Calculated properties

Crystal	Space group	Case	Method	E_f [eV/atom]
Cs3RbK2BiAs	P3m1, no. 156	1 + 1 superlattice	HSE06	-0.4